Calculated properties

DFT-r2SCAN gives ordered Cs₀.₅Rb₀.₅BrF in I4mm, no. 107 a lattice parameter along the a axis of 4.179 Å, a unit-cell parameter c of 19.90 Å, a crystallographic density D_x of 3.978 g cm⁻³, an average distance from each atom to its closest neighbor of 2.574 Å and a mean nearest-neighbour (NN) distance of cesium for a coordination number of 5 of 2.976 Å.

DFT-PBEsol predicts that MgNi₂B₂ in I4/mmm, no. 139 has a calculated E_gap of 0.00 eV.

DFT (LDA) gives ZrMoSe3Te in P3m1 (+0.5% biaxial strain in the (0001) plane) a mean atomic volume of 22.8 Å³/atom.

PET-OMat-S (machine-learned potential) predicts that Mg₃BN₃ in P4/mmm, no. 123 (uniaxially strained by +1.2% along [110]) has an average lattice thermal conductivity at room temperature of 12.04 W/m·K, an in-plane (⊥ c) lattice thermal conductivity at room temperature of 13.69 W/m·K, a lattice thermal conductivity parallel to c (300 K) of 8.756 W/m·K and a mean κ_lat of the monoisotopic crystal at room temperature of 12.36 W/m·K.

HSE12 predicts that Ba₂SnO₄ in Pbam, no. 55 has a lowest zone-center optical phonon frequency (negative if imaginary) of 68.49 cm⁻¹.

TASK predicts that Al3As2Sb in P63mc has an effective mass of electrons of 0.33 m_e.

MS-B86bl gives CsKSe in P4/nmm, no. 129 an effective mass of electrons of 0.32 m_e.

r2SCAN+SOC predicts that VMoC₂ in R3m, no. 160 has an electronic density of states near the Fermi level (within about 0.2 eV) of 0.482 states/eV per atom and an average band velocity magnitude at E_F of 3.757 10⁵ m/s.